Sc6AgTe2 [P-62m] was studied in r2SCAN meta-GGA, where its net spin moment (with spin-orbit coupling) equals 0.11 μB per formula unit.
Within r2SCAN meta-GGA, Al1 Fe1 U1 [Amm2] is found to have a net spin moment (with spin-orbit coupling) of 0.74 μB per formula unit.